DFT (r2SCAN) gives a Nb substitutional on Hf next to a C substitutional on O in monoclinic HfO<sub>2</sub> [P2<sub>1</sub>/c] (lowest-energy structure taken separately for each charge) (remark: the supercell may bias an open shell's anisotropy; not checked against measurements) a strain derivative of the defect formation energy, dE_f/dε, for biaxial tension in the (001) plane, q = +2, E<sub>F</sub> at the VBM of 9 meV/% and a dE_f/dε (uniaxial stress ∥ [100], tensile ε > 0, q = +2, E<sub>F</sub> = E<sub>VBM</sub>) of 41 meV/%.
r2SCAN+rVV10 gives the removal of one surface atom as SiCl4(g) on Si(111) slab with Cl surface coverage of 11.7 atoms per square nanometre, built from the bare (2×2) surface with adatoms and rest atoms (simulation cell with a 1.53 nm² cross-section parallel to the surface) (remark: not checked against measurements; a rebuilt layer, which a real surface needn't reach; an upper bound) a removal energy at the easiest site found, with any ligands taken from the surface of 0.38 eV.
DFT (r2SCAN) gives interstitial Ar in AuAl2 [Fm-3m] (most stable site, Ar next to 8 Al and 6 Au, Ar taken from Ar gas) (remark: not checked against measurements) a solution energy E<sub>sol</sub> excluding zero-point energy of 6.47 eV and a solution energy E<sub>sol</sub> including zero-point energy of 6.51 eV.
BEEF-vdW on rescaled rev-vdW-DF2 geometries predicts that atomic phosphorus on Mo(100) (lowest-energy site at a coverage of 1.3 P/nm²) (remark: the same calculation in rev-vdW-DF2 missed its lab check on pure metals) has a ΔE_P = E(P*) + (3/2) E(H<sub>2</sub>, gas) − E(*) − E(PH<sub>3</sub>, gas) of -3.23 eV.
DFT-PBEsol predicts that the band of the O-H stretch of OH bonded to Hf (the lower in wavenumber of 2 such; one mode per cell) at the reacting site before the step O-H* + O-Hf(OH)3* → (O)2Hf(OH)2* + H2O (earlier: HfCl4 binds at O-H and loses Cl as HCl, then H2O replaces the grafted group's Cl with OH, releasing HCl (three times)) on a-SiO<sub>2</sub> surface at a coverage of 4.1 OH/nm² (cell covering 1.5 square nanometres) (remark: one small patch, and a learned potential made the glass) has a bond length averaged over the stretching bonds of 0.971 Å.
PBEsol ΔSCF on r2SCAN+rVV10 geometries gives an I atom (bonded to Si) of intact adsorbed SiH2I2 on non-crystalline Al<sub>2</sub>O<sub>3</sub> carrying 7.2 fluorine atoms per nm² of surface (adsorbed at an areal density of 0.90/nm²) (remark: not checked against measurements; one small patch, and a learned potential made the glass; the surface is metastable, as it has a lower form) an I 3d5/2 core-electron binding energy shift (ΔCEBE) relative to I bound to Si in an isolated SiH<sub>2</sub>I<sub>2</sub> molecule of 0.05 eV.
r2SCAN+rVV10 predicts that W(110) + 3.5 N/nm² (adsorbed on the bare surface) (simulation cell with a 0.85 nm² cross-section parallel to the surface) (remark: from a provisional projection) has an average back-bond ICOHP to W before surface modification (bonds that stay intact, surface W that receives 1 added N) of -2.60 eV and a post-modification mean ICOHP of surviving W-W back bonds at surface W bonded to 1 added N of -2.36 eV.
rev-vdW-DF2 predicts that an antiparallel vdW heterojunction of 1L CdCl<sub>2</sub> on 1L SnSe<sub>2</sub> during interlayer slip from AbC-AcB to AbC-BaC (stacking written from the bottom layer up, anion sites capitalized, lattice mismatch fully accommodated by strain) (remark: not checked against measurements) has a lattice const. of 3.836 Å, a change in the vacuum-to-vacuum electric potential difference, top minus bottom of -8.8 mV and a switchable 2D polarization (half the absolute change in out-of-plane dipole moment per unit area) of 0.039 pC/m.
optB88-vdW//rev-vdW-DF2 predicts that CCC on the Al/Cu-terminated (101) facet of the θ phase of CuAl<sub>2</sub> (remark: the same calculation in rev-vdW-DF2 missed its lab check; the surface itself rearranges) has a ΔE<sub>form</sub> (ref. CH<sub>4</sub>(g) and H<sub>2</sub>(g)) of 5.67 eV.
LAK on r2SCAN geometries predicts that a Zn atom (bonded to 4 O; 3.77 Å from the defect) at an O vacancy holding two H (charge 0; as two H on metals; the missing O was bonded to 2 In and 2 Zn; nearest metals Zn at 2.1 Å, Zn at 2.1 Å, In at 2.2 Å, In at 2.8 Å and Zn at 3.2 Å) in a-In-Zn-O (cation ratio In:Zn = 1:5) (remark: such values missed their lab check; a learned potential made the glass) has a ⁶⁷Zn quadrupolar coupling constant C_Q of -11.6 MHz.
TASK gives a near-interface hydrogen interstitial in HfO<sub>2</sub>/SiO<sub>2</sub>/strained Si<sub>0.5</sub>Ge<sub>0.5</sub>(001) (lattice-matched in plane to Si) (0.6 Å into the amorphous SiO2 from interface 1, the upper (001) face of Si0.5Ge0.5 against SiO2, bonded to 1 Ge + 1 Si at charge +1, bonded to 1 Si at charge -1) (remark: one site in one model; its rebonding leaves an atom further out short of a bond; its depth differs with its charge; the same calculation in HSE06 missed its lab check) an E(+1/0) − E<sub>V</sub>, with E<sub>V</sub> of Si<sub>0.5</sub>Ge<sub>0.5</sub> of 0.30 eV.
harmonic transition-state theory on optB88-vdW//rev-vdW-DF2 predicts that CH<sub>2</sub>NCHCH* dissociation to CHCHN* + CH<sub>2</sub>* on Ni<sub>2</sub>Al<sub>3</sub>(10-11)-Al (remark: the same calculation in rev-vdW-DF2 missed its lab check on barriers) has a log10 of the forward rate coefficient in s⁻¹ at 200 °C of 2.6, a log10 of the forward rate coefficient in s⁻¹ at 300 °C of 4.5, a log10 of the forward rate coefficient in s⁻¹ at 400 °C of 5.9 and a log10 of the site-normalized backward rate constant in s⁻¹ at unit coverages, 300 °C of -4.1.
DFT-PBEsol gives monoclinic P21/c ZrO<sub>2</sub> with 18.8% cation-site Ho doping and 4.69% of O sites vacant for charge compensation (unstressed, disorder represented by a single Zr<sub>26</sub>Ho<sub>6</sub>O<sub>61</sub> quasirandom cell) (remark: not checked against measurements) an average high-frequency dielectric constant ε<sub>∞</sub> of 5.03.
r2SCAN+rVV10 gives the reaction N-H* + W(NtBu)2(NMe2)2 → N-W(NtBu)(NHtBu)(NMe2)2* (addition across a double bond) on β-Si<sub>3</sub>N<sub>4</sub>(0001) surface with 6.0 NH<sub>2</sub>/nm² and 6.0 NH/nm² (calculated in a cell of 1.50 square nanometers) a surface-normal dipole change per cell (outward positive), from the surface before the step to the adsorbed products of 0.06 e Å.
optB88-vdW//rev-vdW-DF2 gives N(CH<sub>3</sub>)<sub>2</sub> adsorbed on the Al/Ru-terminated RuAl(110) surface (remark: the same calculation in rev-vdW-DF2 missed its lab check) a formation energy referenced to gas-phase CH<sub>4</sub>, NH<sub>3</sub> and H<sub>2</sub> of 1.21 eV.
hybrid DFT (HSE06) predicts that V_O defect in the interface region of a-HfO<sub>2</sub> on a-Al<sub>2</sub>O<sub>3</sub> (5.0 Å deep in a-Al<sub>2</sub>O<sub>3</sub> from interface 1, bonded to 3 Al, for E<sub>F</sub> at the valence band edge of a-HfO<sub>2</sub> and O<sub>2</sub> molecules as the reservoir) (remark: one site in one model; includes a wider rearrangement of the stack; not converged with the cell's size; an unsure charge correction; not checked against measurements) has an E<sub>f</sub> (q = +1) of 3.48 eV.
r2SCAN+rVV10 predicts that MeOH adsorbed on fluorinated hexagonal La2O3(0001), with 15.0 F per nm² (intact molecule, surface coverage 0.83 nm^-2) (remark: one of several forms of this termination; the surface is metastable, as it has a lower form; a bond of the surface opens) has an adsorbate net charge from Bader analysis of 0.04 e and an adsorption-induced change in vacuum level, ΔE<sub>vac</sub> of -0.77 eV.
rev-vdW-DF2//r2SCAN+rVV10 gives Ge(100) slab with S surface coverage of 12.5 atoms per square nanometre, built from the bare p(2×2) surface with buckled dimers (simulation cell with a 1.28 nm² cross-section parallel to the surface) (remark: a rebuilt layer, which a real surface needn't reach; r2SCAN+rVV10 missed its lab check on level shifts) a vacuum potential energy step change from the unmodified surface, relative to the deep-slab potential of 1.11 eV.
DFT (r2SCAN) predicts that an Ir substitutional on Al in V<sub>2</sub>AlC [P6<sub>3</sub>/mmc] has a local magnetic moment on Ir of 0 μ_B, a relaxation volume ΔV<sub>rel</sub> of 0.9 Å^3, a closest Ir-V contact of 2.74 Å and a closest Ir-Al contact of 2.78 Å.
hybrid DFT (HSE06) predicts that a regular Si-Si bond with added H near the interface of SiO<sub>2</sub> on Si<sub>0.5</sub>Ge<sub>0.5</sub>(001) strained to Si (1.6 Å from interface 1 on the Si<sub>0.5</sub>Ge<sub>0.5</sub> side) (remark: one site in one model) has a net spin moment of the cell at charge +1 of 0.00 μ_B, a shortest bond distance from the H atom, to a neighbouring Si, charge state +1 of 1.593 Å and an IAO charge on the hydrogen atom (q = +1) of -0.18 e.
BEEF-vdW on rev-vdW-DF2 geometries predicts that an ordered monolayer of the phosphonic acid C6H7O3P (R-PO(OH)2 → RPO3H* + ½ H2, R = phenyl) on clean Ir(111) (grafting density 3.93 molecules/nm², 2 per simulation cell) (remark: this kind of calculation missed its lab check; such changes were mostly too negative) has a work-function modification Δϕ due to the coating of -1.99 eV.
DFT-PBEsol predicts that a lone Pt atom adsorbed on Ta(110) with both in-plane lattice constants expanded by 1.5% (remark: not checked against measurements) has a lowest-barrier direction's hop activation energy of 0.695 eV.
hybrid DFT (HSE06) gives Si_Hf near the o-Hf<sub>0.5</sub>Zr<sub>0.5</sub>O<sub>2</sub>(100)/a-SiO<sub>2</sub> interface (at a depth of 0.1 Å in amorphous SiO<sub>2</sub> from interface 1, 6-fold coordinated by O) (remark: one site in one model; includes a wider rearrangement of the stack; not converged with the cell's size; this method missed its lab check) an effective correlation energy U_eff at charge state -1 of -0.91 eV.
optB88-vdW//rev-vdW-DF2 gives CF_ads → C<sub>ads</sub> + F_ads on Ru(0001) (C precoverage = 3.9 nm⁻²) (1.02 nm² of surface per periodic cell) (remark: not checked against measurements; the layer rearranges into a higher form than its reference, and a lower one may exist; the search may have missed a lower arrangement of the layer) a reaction energy relative to isolated adsorbed species, without coadsorbate interactions of 0.28 eV.
LAK ΔSCF on r2SCAN geometries predicts that an O atom (of a hydroxyl; neighbours Ga at 1.92 Å (which has 5 O), In at 2.10 Å (5 O); H at 0.971 Å; 0.97 Å from the defect) at interstitial H (charge +1; as a hydroxyl; nearest metals Ga at 2.4 Å, In at 2.6 Å, Ga at 3.1 Å, Ga at 3.2 Å and In at 3.2 Å) in a-In-Ga-O (cation ratio In:Ga = 1:2) (remark: a learned potential made the glass; includes a lasting rearrangement of the glass; without the cell's charged background, about 0.2 eV higher per unit of positive charge) has an E<sub>B</sub>(O 1s) − ⟨E<sub>B</sub>(O 1s, defect-free film)⟩ of 1.67 eV.
RPBE//rev-vdW-DF2 gives Rh(CH<sub>2</sub>CHCH<sub>2</sub>)<sub>3</sub> adsorbed on Rh(211) with an H precoverage of 11.2 nm⁻² (1.78 nm² of surface per periodic cell) (remark: the same calculation in rev-vdW-DF2 missed its lab check on clean surfaces; an adsorbed state may be short-lived; it may split as it lands) an adsorption energy penalty vs. the clean surface (positive = weaker binding) of 1.95 eV.
PBEsol on HSE06 geometries predicts that a missing Hf atom next to a Ti substitutional on Hf in hafnon (HfSiO<sub>4</sub>) (charge -1, spin 1/2, about C1 symmetry, nucleus: Si with 4 O at 1.58 to 1.66 Å, 3.21 Å from the atom with the most spin) (remark: this charge is never the stable one) has a Voronoi atomic spin population ρ of -0.001 electrons.
hybrid DFT (HSE06) predicts that an O substitutional on N next to a Ga substitutional on Al in AlN (charge 0, spin 1/2, about Cs symmetry, nucleus: N with 3 Al at 1.87 to 1.89 Å and 1 Ga at 1.96 Å, 1.96 Å from the atom with the most spin, mean of 2 alike) (remark: this charge is never the stable one) has a ¹⁴N isotropic hyperfine coupling constant of 24.0 MHz, a ¹⁴N anisotropic hyperfine constant b (A∥ = a + 2b) of 2.43 MHz, a quadrupolar coupling constant C<sub>Q</sub> for nitrogen-14 of 1.08 MHz, a quadrupolar asymmetry parameter η<sub>Q</sub> of 0.14, a Voronoi atomic spin population ρ of 0.054 electrons and a net s-electron spin within the atom's projector augmented-wave sphere of 0.007 electrons.
DFT (r2SCAN) predicts that a Ga substitutional on Ta in Ta<sub>5</sub>N<sub>6</sub> [P6<sub>3</sub>/mcm] (most stable of the symmetry-inequivalent sites) has a Bader charge on Ga of 1.80 e, a local magnetic moment on Ga of 0 μ_B, a relaxation volume ΔV<sub>rel</sub> of -1.9 Å^3 and a closest Ga-N contact of 2.09 Å.
r2SCAN on r2SCAN+rVV10 geometries gives reacted HF (split into F (on Si) and H (on C)) on bare (11-20) face of 4H-SiC (adsorbed at an areal density of 0.93/nm²) (remark: other products may be lower) a vacuum level with the adsorbate relative to that of the adsorbate-free surface of 0.05 eV.
DFT (r2SCAN) predicts that an O atom (neighbours In at 2.09 Å (which has 6 O), In at 2.13 Å (6 O), In at 2.13 Å (6 O); 2.45 Å from the defect) at an O vacancy holding one H (charge -1; as H on metal; the missing O was bonded to 4 In; nearest metals In at 1.6 Å, In at 2.0 Å, In at 2.3 Å, In at 2.7 Å and In at 3.8 Å) in In-Ga-Zn oxide (amorphous, 4:1:1 metal atomic ratio) (remark: not checked against measurements; a learned potential made the glass; it may ionize in a larger cell; metals trap two of the electrons, and in HSE06 such forms are almost never as stable as charge +1; without the cell's charged background, about 0.2 eV higher per unit of positive charge; with the core hole its sign may differ) has an initial-state oxygen 1s core-electron binding energy minus its mean value in the film without defects of -0.71 eV and an O 1s binding energy shift in the initial-state approximation, relative to the same atom without the defect of -0.71 eV.
a mean-field microkinetic model on RPBE//rev-vdW-DF2 (worse than guessing on published processes) predicts that thermal ALD of NiSi on Ni/Si-terminated NiSi(010) (axes b < a < c) from NiCp(NO), then SiH3CH3 (doses: 10 Pa for 2 s then 100 Pa for 10 s, with 5 s purges) (remark: this model missed its lab check; growth from the precursor alone may be false; the model has no sink for the precursor's carbon, so any that stays limits growth; no growth of NiSi, with solid C favoured; that may be false, as this functional puts deposition too far uphill) has a net Ni atom uptake per ALD cycle at 200 °C of 0.00 atoms/nm² and a net Si atom uptake per ALD cycle at 200 °C of 0.045 atoms/nm².